Computed values

With DFT-PBEsol, we obtain for NaY2S3 (P-3m1) a density of 3.84 g/cm³ and a states at Fermi level of 0.22 per eV per atom.
With DFT-r2SCAN, we obtain for Ca3Zn2Ta2SiO12 (I41/acd) a formation energy of -2.98 eV/atom.
With DFT-r2SCAN, we obtain for ZnMg3O4 (No. 221) a formation energy of -2.62 eV/atom.
With DFT-r2SCAN, we obtain for rocksalt YSe (No. 225) a density of 5.84 g/cm³, an energy above competing phases of -25 meV/atom, a cohesive energy of 5.34 eV/atom and a states at Fermi level of 0.50 per eV per atom.
With DFT-r2SCAN, we obtain for Tl2Hf5B8 (No. 164) a net magnetic moment of 0.00 μB/atom.
In the lab, CePO4 (P6222) shows a density of 4.19 g/cm³ (hexagonal). Calculations on rhabdophane-type CePO4 with r2SCAN+U yield a density of 4.08 g/cm³ and an energy above competing phases of 30 meV/atom.
Calculations on AlCsAs2Se5 (No. 1) with DFT-HSE06 yield a computed least direct gap of 2.62 eV and a computed band gap with spin-orbit coupling of 2.22 eV.
Calculations on 6H-perovskite Ir2TiBa3O9 with DFT-r2SCAN yield a bulk modulus of 151 GPa.